Simulation summary

Q: What does DFT-r2SCAN give for the 193Ir Mössbauer spectrum of Sr4IrAu in P4/mmm?
A: The iridium isomer shift referenced to metallic iridium is 2.21 mm/s.